Computed values

1. amorphous InGaZnO₄, Ga atom (bonded to 4 O; 2.92 Å from the defect) at an O vacancy holding one H (charge +1; as H on metal; the missing O was bonded to 2 Ga and 1 Zn; nearest metals Ga at 1.9 Å, Zn at 2.4 Å, Ga at 2.9 Å, Ga at 3.0 Å and In at 3.5 Å): r2SCAN meta-GGA (remark: such values missed their lab check; a learned potential made the glass) quadrupole coupling C_Q of ⁷¹Ga 13.1 MHz, field-gradient asymmetry η 0.83